Calculations on Co5 Pt6 (Immm, no. 71) with DFT (r2SCAN) yield a formation energy per atom of -0.06 eV/atom.
With DFT (r2SCAN), we obtain for Co4 Sb1 Sc5 (P4/mmm, no. 123) (remark: doubtful) a volume of 17.2 Å3/atom.
With WC, we obtain for Ge4 Pt1 (P3121, no. 152) (remark: doubtful: it includes the strain energy of another functional's geometry) a formation energy per atom of -0.19 eV/atom.
With vdW-DF3-opt1, we obtain for Al1 Au1 Hf2 (I4/mmm, no. 139) a volume of 18.4 Å3/atom.
Calculations on Co7 Ir2 Ni1 (P3m1, no. 156) (under an applied pressure of 5 GPa) with DFT (PBEsol) yield a density of states within about 0.2 eV of the Fermi energy of 1.093 states/eV per atom, a near-E_F spin polarization of -16.61 % and a largest single-site spin moment (m_max) of 1.669 μ_B.
With r²SCAN-L, we obtain for ordered In0.25Al0.75As (I4/mmm, no. 139) a density of states within about 0.2 eV of the Fermi energy of 0.485 states/eV per atom.
Calculations on AlB2-type titanium diboride (P6/mmm, no. 191) with DFT (r2SCAN) yield a bulk modulus B_0 of 261 GPa. When TiB2 (P6/mmm) is measured, the bulk modulus is 252 GPa (hexagonal, from single-crystal elastic constants).
Calculations on Cs1 Na2 P1 (Fm-3m, no. 225) with DFT (PBEsol) yield a harmonic mean of the directional hole effective masses of 0.276 mₑ, a C11 of 46.24 GPa, a C12 of 11.80 GPa and a C44 of -2.16 GPa.
With N12, we obtain for C2 Mo3 N2 Ti5 (C2, no. 5) a density of states within about 0.4 eV of the Fermi energy of 0.664 states/eV per atom.
Calculations on AgC5N6H3 (P21/c, no. 14) (+1.2% uniaxial deformation along [001]) with hybrid DFT (HSE06) yield a calculated band gap of 2.80 eV.
With rev-vdW-DF2, we obtain for Pt1 Se6 Sn1 Zr1 (R3, no. 146) (under an applied pressure of 1 GPa) a volume of 24.0 Å3/atom.
With DFT (r2SCAN), we obtain for Ge1 Ir8 (I4/mmm, no. 139) (+2% (110) biaxial strain) a volume of 14.6 Å3/atom.
With HSEsol, we obtain for cubic germanium telluride (Fm-3m, no. 225) (under an applied pressure of 2 GPa) (remark: doubtful: the result may have an error that comes from the set-up or the analysis) a calculated minimum direct band gap of 0.306 eV.
Calculations on Br2 Cs1 H1 (I4/mcm, no. 140) with hybrid DFT (HSE06) yield a volume of 36.1 Å3/atom.
Calculations on Ba2 Fe1 Pt1 Zn6 (Fm-3m, no. 225) with PET-MAD-S 1.6 (machine-learned potential) yield a volume of 21.9 Å3/atom.
With DFT (r2SCAN), we obtain for Ta4W3Ru (C2/m) a volume of 16.6 Å3/atom.
Calculations on C10H10F6ClN2P (C2/m, no. 12) with r²SCAN+rVV10+SOC yield a volume of 11.1 Å3/atom.
Calculations on Co2 Fe1 Ga1 (Fm-3m, no. 225) (+1.6% (001) biaxial strain) with r²SCAN+SOC yield a total magnetic moment per atom of 1.30 Bohr magnetons per atom. Measurements on unstrained Co2 Fe1 Ga1 (Fm-3m) find a saturation moment per atom of 1.29 μB (at 4.2 or 5 K).
Calculations on USi3 (Pm-3m) (+1% biaxial strain in the (001) plane) with hybrid DFT (HSE06) yield a calculated band gap of 0.00 eV. When unstrained USi3 (cubic, Pm-3m) is measured, the band gap is 0 eV (metallic, no gap).
With DFT (PBEsol), we obtain for Fe1 Mn1 Sn1 (Pnma, no. 62) (remark: without LO-TO splitting) a highest-frequency Γ mode without LO–TO splitting of 259 cm^-1.
With DFT (LDA), we obtain for Mn2Rh3Sb (P-3m1) a total magnetic moment per atom of 1.54 Bohr magnetons per atom.
With hybrid DFT (HSE06), we obtain for Au1 N2 Nb1 (R-3m, no. 166) a volume of 13.2 Å3/atom.
Calculations on La3 Nb1 O7 (Pnma, no. 62) (+1.2% (100) biaxial strain) with PET-OMat-S (machine-learned potential) yield a total energy per atom referenced to zero strain of 2.608 meV/atom and a half-trace of the in-plane stress tensor (compression negative) of 2.205 GPa.
Calculations on As2 B2 In3 Sb3 (Cm, no. 8) with DFT (PBEsol) yield a formation energy per atom of 0.23 eV/atom.
Calculations on Si1 V6 W1 (Pm-3, no. 200) with optB88-vdW yield a formation energy per atom of -0.18 eV/atom.
With PBEsol+U, we obtain for super-tetragonal bismuth ferrite a total magnetic moment per atom of 0.00 Bohr magnetons per atom. Measurements on BiFeO3 (perovskite) find a saturation moment per atom of 0.01 μB (in a saturating field, 5 K, weak ferromagnetism of canted antiferromagnet, epitaxial film, SQUID magnetometry).
Calculations on Rh4CoPtAl6 (P4/mmm) with DFT (r2SCAN) yield a density of states within about 0.4 eV of the Fermi energy of 0.287 states/eV per atom, a near-E_F spin polarization of 10.51 % and a largest single-site spin moment (m_max) of 0.632 μ_B.
With rev-vdW-DF2, we obtain for Mo3 S1 Se7 V1 (Pm, no. 6) a formation energy per atom of -0.72 eV/atom.
With DFT (r2SCAN), we obtain for Mg2ZnAl (P21/m) (P21/m order with 0% unlike pairs) a volume of 18.6 Å3/atom.
With DFT (r2SCAN), we obtain for Al1 Ni1 Ti6 (Pm-3, no. 200) (+0.5% (001) biaxial strain) a volume of 15.8 Å3/atom.
With r²SCAN+D3(BJ), we obtain for Au2 C2 N2 O1 S1 (Pm, no. 6) a formation energy per atom of 0.09 eV/atom.
Calculations on defect chalcopyrite HgGa2Se4 (I-4) (+3% uniaxial strain along [001], other dimensions held) with DFT (LDA) yield an effective mass of electrons of 0.10 mₑ.